First-principles data

At the DFT-HSE06 level, a (101)-oriented slab of PtRu2Sc3 (roughly 12 Å in thickness, a {310} face of the cubic parent, outermost ruthenium substituted with rhodium) shows a calculated E_gap of 0.00 eV. According to r²SCAN+D4, ordered Ba0.25Sr0.75O (space group #221) has a calculated largest gap near E_F of 2.911 eV and a calculated electronic gap between occupied and empty levels of 2.911 eV. According to DFT-r2SCAN, the (1 0 0) Ba2O4Sc surface (space group #139) (film thickness 4.1 Å) has an average nearest-neighbor distance of 2.215 Å, a film thickness measured between the outermost atomic centers of 2.622 Å and a shortest nearest-neighbor distance of 1.998 Å. According to DFT-HSE06, Cd on the Fe site in FeLiO6Sn2 (space group #15) (1-in-4 replacement) (remark: not the ground state) has a calculated largest gap near E_F of 2.564 eV, a calculated electronic gap between occupied and empty levels of 0.070 eV, a net spin magnetic moment per cell of 14 μB and a largest atomic spin magnetic moment of 4.104 μB.